Calculations on Mg2NiCu2Si (C2/m) with HSE yield a computed band gap Eg of 0.0 eV. Calculations on the (001) surface of LaTh (P4/mmm) with r²SCAN yield a r2SCAN molecular adsorption energy of CH4 of -0.07 eV. With r2SCAN+U+rVV10, we obtain for CuMgO2 (Cmme) a bulk modulus B of 170 GPa. With r²SCAN, we obtain for Pa2Ni9P (P-6m2) a shear modulus of 68 GPa and a modulus of elasticity in tension of 182 GPa.